Formula & Symmetry & System & Method & Calculated electronic band gap [eV] \\
\hline
trigonal Ga8Se5S3 & P3m1, no. 156 & pressure: 0.5 GPa & GW (G0W0 from r²SCAN) & 2.22 \\